First-principles data

HSE (32% exact exchange) with Kumagai-Oba charge correction run on Sn impurity in Al₂₆Ga₁₉In₃N₄₈ finished: (+/−) depth = 0.119 eV, correlation energy U = -0.158 eV, optical ionisation energy = 1.81 eV
VASP (PBEsol, Makov-Payne) run on Sn in Al10Ga36In2N48 finished: (+/−) depth = -0.812 eV, correlation energy U = 1.69 eV
Our DFT code (r²SCAN, Freysoldt) run on Al₃₆Ga₁₂N₄₈ doped with tin and strained to +1.5% finished: (+/−) depth = 0.146 eV, correlation energy U = -0.0856 eV, optical ionisation energy = 1.27 eV
Our DFT code (r²SCAN, Freysoldt) run on Sn in Al27Ga21N48 at −1.5% strain finished: (+/−) depth = 0.0517 eV, correlation energy U = -0.0142 eV, optical ionisation energy = 1.36 eV
HSE (32% exact exchange) with Kumagai-Oba charge correction run on Sn impurity in Al₂₇Ga₁₉In₂N₄₈ finished: (+/−) depth = 0.207 eV, correlation energy U = -0.228 eV, optical ionisation energy = 1.70 eV
Our DFT code (r²SCAN, Freysoldt) run on Sn in Al26Ga20B2N48 at −1% strain finished: (+/−) depth = -0.202 eV, correlation energy U = 0.502 eV
Our DFT code (r²SCAN, Freysoldt) run on S impurity in Al₄₈N₄₈ finished: (+/−) depth = 0.0305 eV, correlation energy U = 0.567 eV